First-principles data

## ordered PtTe₀.₅Se₁.₅ in C2/m, no. 12, electrons
r2SCAN + SOC results
remark: The undoped crystal's own electrons and holes change the coefficient by 10 μV/K or more up to 10¹⁹ per cm³ at 300 K, up to 10²⁰ at 600 K and up to 10²⁰ at 900 K, and the second set's often at heavier doping and lower temperature too. Those values hang on the gap, and on giving electrons and holes the same relaxation time. r2SCAN usually makes a gap too narrow. HSE06 gives these bands a gap of 0.30 eV
Seebeck coefficient at 900 K (doping 1e+18 per cm³): -91 μV/K
Seebeck coefficient at 900 K (doping 1e+19 per cm³): -96 μV/K
Seebeck coefficient at 900 K (doping 1e+20 per cm³): -136 μV/K
Seebeck coefficient at 900 K (doping 1e+21 per cm³): -113 μV/K

## Li2BPDC in P2₁/c, no. 14, holes
HSE06 + SOC results
remark: The holes are so heavy that they may hop rather than move in bands, which the calculation assumes
Seebeck coefficient at 900 K (doping 1e+18 per cm³): 779 μV/K
Seebeck coefficient at 900 K (doping 1e+19 per cm³): 581 μV/K
Seebeck coefficient at 900 K (doping 1e+20 per cm³): 382 μV/K
Seebeck coefficient at 900 K (doping 1e+21 per cm³): 182 μV/K

## BaSrAg₂P₂ in P-3m1, no. 164, holes
HSE06 + SOC results
Seebeck coefficient at 900 K (doping 1e+18 per cm³): 321 μV/K
Seebeck coefficient at 900 K (doping 1e+19 per cm³): 328 μV/K
Seebeck coefficient at 900 K (doping 1e+20 per cm³): 155 μV/K

## Cu₄TiSe₄ in I-42m, no. 121, holes
r2SCAN + SOC results
remark: The undoped crystal's own electrons and holes change the coefficient by 10 μV/K or more up to 10¹⁸ per cm³ at 900 K, and the second set's often at heavier doping and lower temperature too. Those values hang on the gap, and on giving electrons and holes the same relaxation time. r2SCAN usually makes a gap too narrow. HSE06 gives these bands a gap of 2.05 eV
Seebeck coefficient at 900 K (doping 1e+18 per cm³): 790 μV/K
Seebeck coefficient at 900 K (doping 1e+19 per cm³): 638 μV/K
Seebeck coefficient at 900 K (doping 1e+20 per cm³): 441 μV/K
Seebeck coefficient at 900 K (doping 1e+21 per cm³): 246 μV/K

## Be2SnGeAs4 in I-4, electrons
HSE06 + SOC results
Seebeck coefficient at 900 K (doping 1e+18 per cm³): -645 μV/K
Seebeck coefficient at 900 K (doping 1e+19 per cm³): -450 μV/K
Seebeck coefficient at 900 K (doping 1e+20 per cm³): -263 μV/K
Seebeck coefficient at 900 K (doping 1e+21 per cm³): -128 μV/K

## Mg₂InSbO₆ in R3, no. 146, holes
HSE06 + SOC results
Seebeck coefficient at 900 K (doping 1e+18 per cm³): 882 μV/K
Seebeck coefficient at 900 K (doping 1e+19 per cm³): 683 μV/K
Seebeck coefficient at 900 K (doping 1e+20 per cm³): 485 μV/K
Seebeck coefficient at 900 K (doping 1e+21 per cm³): 286 μV/K

## Sr3GaN3 in P63/m, electrons
HSE06 + SOC results
Seebeck coefficient at 900 K (doping 1e+18 per cm³): -466 μV/K
Seebeck coefficient at 900 K (doping 1e+19 per cm³): -272 μV/K
Seebeck coefficient at 900 K (doping 1e+20 per cm³): -108 μV/K

## IrSbAs in P21/c, electrons
HSE06 + SOC results
Seebeck coefficient at 900 K (doping 1e+18 per cm³): -724 μV/K
Seebeck coefficient at 900 K (doping 1e+19 per cm³): -574 μV/K
Seebeck coefficient at 900 K (doping 1e+20 per cm³): -378 μV/K
Seebeck coefficient at 900 K (doping 1e+21 per cm³): -192 μV/K